Simulation summary

Formula & Symmetry & Case & Method & Remark & E$_{surf}$ [J m⁻²] \\
\hline
AgSnBi & R-3m & (10-11) surface, 11.5 Å film & r²SCAN+SOC & doubtful: it includes the strain energy of another functional's geometry & 0.43 \\
(100) Au$_3$Ag$_2$In$_2$ surface & C2/m, No. 12 & 17.7 Å film & PBEsol & - & 0.78 \\
(11$\bar{2}$0) PbGeTeO$_6$ surface & P312, No. 149 & 5.1 Å film & HISS+SOC & doubtful: it includes the strain energy of another functional's geometry & 0.72 \\
(100) CaGa$_2$Sn surface & Pnma, No. 62 & 10.7 Å film & HSE06 & doubtful: it includes the strain energy of another functional's geometry & 0.61 \\